[PBEsol] orthorhombic Fe3Co2 (Fmmm, no. 69), +2.25% biaxial strain in the (001) plane, other dimensions held: average nearest-neighbour interatomic distance = 2.427 Å, shortest Co–X distance (X in the first shell) = 2.419 Å, first-shell Co bond distance (max.) = 2.469 Å
[PBEsol] orthorhombic NaIn (Pmmn, no. 59), on the lattice of NaCd: average nearest-neighbour interatomic distance = 3.112 Å, average nearest-neighbor distance at the 12-coordinate In site = 3.250 Å
[PBE+D3(BJ)] orthorhombic TeO2 (Pmc2_1, no. 26) (remark: doubtful): average nearest-neighbour interatomic distance = 1.890 Å, cell length b = 4.388 Å, average nearest-neighbor distance at the 3-coordinate Te site = 1.923 Å
[PBE] ZrCrS2 (Pmm2), on the lattice of ZrWS2: average nearest-neighbour interatomic distance = 2.531 Å, average nearest-neighbor distance at the 6-coordinate Cr site = 2.510 Å
[PBEsol] rhombohedral MnB2VO6 (R-3, no. 148), +1.12% shear strain between [11-20] and [1-100]: average nearest-neighbour interatomic distance = 1.510 Å, shortest B–X distance (X in the first shell) = 1.382 Å, first-shell B bond distance (max.) = 1.384 Å
[PBE] cubic BaO (Fm-3m, no. 225), on the lattice of SrO: average nearest-neighbour interatomic distance = 2.603 Å, average nearest-neighbor distance at the 6-coordinate Ba site = 2.603 Å
[PBE] trigonal CdZn5S3Se3 (P3m1, no. 156), +2.25% shear strain between [1-100] and [11-20]: average nearest-neighbour interatomic distance = 2.414 Å, shortest Zn–X distance (X in the first shell) = 2.345 Å, first-shell Zn bond distance (max.) = 2.480 Å
[PBE+D3(BJ)] hexagonal TaMoS4 (P-6m2, no. 187), +2% biaxial strain in the (0001) plane, other dimensions held: average nearest-neighbour interatomic distance = 2.449 Å, shortest Ta–X distance (X in the first shell) = 2.465 Å, first-shell Ta bond distance (max.) = 2.465 Å
[r²SCAN] monoclinic YSc4GaN6 (Cm, no. 8), +1% biaxial strain in the (100) plane, other dimensions held: average nearest-neighbour interatomic distance = 2.190 Å, shortest N–X distance (X in the first shell) = 2.139 Å, first-shell N bond distance (max.) = 2.621 Å
[PBE] Cs2TaBiS6 (Fm-3m), on the lattice of Cs2TaNbS6: average nearest-neighbour interatomic distance = 2.605 Å, average nearest-neighbor distance at the 6-coordinate Bi site = 2.581 Å
[PBEsol] orthorhombic GaAl2Sb3 (Imm2, no. 44), +2.25% uniaxial strain along [010], other dimensions held: average nearest-neighbour interatomic distance = 2.675 Å, shortest Al–X distance (X in the first shell) = 2.679 Å, first-shell Al bond distance (max.) = 2.700 Å
[r²SCAN] monoclinic TiO, +2% biaxial strain in the (001) plane, other dimensions held: average nearest-neighbour interatomic distance = 2.070 Å, shortest O–X distance (X in the first shell) = 1.994 Å, first-shell O bond distance (max.) = 2.155 Å
[PBE] tetragonal ordered Sn0.2Si0.8C (I-4m2, no. 119), +3.6% shear strain between [100] and [001]: average nearest-neighbour interatomic distance = 1.920 Å, shortest Sn–X distance (X in the first shell) = 2.118 Å, first-shell Sn bond distance (max.) = 2.155 Å
[PBEsol] PdRh2O4 (Fd-3m), on the lattice of CuRh2O4: average nearest-neighbour interatomic distance = 2.003 Å, average nearest-neighbor distance at the 4-coordinate Pd site = 2.074 Å
[PBEsol] tetragonal LaGaAs (I-4m2, no. 119), -3% biaxial strain in the (100) plane, other dimensions held: average nearest-neighbour interatomic distance = 2.658 Å, shortest As–X distance (X in the first shell) = 2.409 Å, first-shell As bond distance (max.) = 2.417 Å
[PBEsol] orthorhombic Mn3Fe5 (Cmm2, no. 35), +2.25% shear strain between [100] and [001]: average nearest-neighbour interatomic distance = 2.379 Å, shortest Mn–X distance (X in the first shell) = 2.337 Å, first-shell Mn bond distance (max.) = 2.459 Å